Simulation summary

| compound | symmetry | functional | remark | formation enthalpy [eV/atom] |
|---|---|---|---|---|
| PdMoHf2 | P4/mmm | DFT (LDA) | - | -0.49 |
| Al4CuRu3 | P4/mmm | PET-OMAD-S (machine-learned potential) | - | -0.60 |
| Ga2ZnPdSr | I-4m2 | PET-OMAD-S (machine-learned potential) | - | -0.53 |
| Ti2ZrHf3N6 | P4/mmm | DFT-r2SCAN | - | -1.89 |
| Ga3CuSr2 | P-6m2 | SevenNet-0 (machine-learned potential) | - | -0.39 |
| ordered Hf0.5Ti0.5PtW | Imm2 | optB86b-vdW | doubtful: it includes the strain energy of another functional's geometry | -0.32 |
| Nb4B2SnAs | P-6m2 | DFT-PBEsol | - | -0.63 |
| B2S2O9 | C2 | DFT (LDA) | doubtful: it includes the strain energy of another functional's geometry | -2.01 |
| ScSi | Pnma | DFT-PBEsol | - | -0.90 |
| Zr2TiTe2 | Cmcm | rVV10 | - | -0.58 |
| CaSbNO2 | Ima2 | DFT (LDA) | doubtful: it includes the strain energy of another functional's geometry | -1.67 |
| CdSbP | I212121 | vdW-DF3-opt1 | doubtful: it includes the strain energy of another functional's geometry | 0.00 |